Crystal  Space group  System  Functional  Result
F3 Y1(0001) surface  P3̄c1  6.9 Å thick  PBEsol  electron affinity (EA) 1.56 eV
B2 C1 Rh2 Y1(100) surface  I4/mmm  7.5 Å thick  r2SCAN  workfunction 4.33 eV
Fe1 Ga3 Sc3 Sn2(101̄0) surface  P6̄2m  6.0 Å thick  PBEsol  surface energy per unit area 1.05 J/m2
Ag1 Cl5 K4(110) surface  I4  13.5 Å thick  r2SCAN  surface energy per unit area 0.24 J/m2
Ga2 Rh2 Sr1  I4/mmm  -  r2SCAN  lattice parameter a 4.365 Å; length of lattice vector c 10.10 Å
ordered HfS₁.₅Se₀.₅  P3̄m1  sheet, 1-layer  HSE06+D3  cleavage energy Ecl 0.24 J/m2
B4TeSe3S4  P1  -  rVV10  hole conductivity effective mass (directional harmonic mean) 0.649 mₑ
Hf3 S5 Te1  P31m  sheet, 2 ML  HSE06+D3  ionisation energy 6.36 eV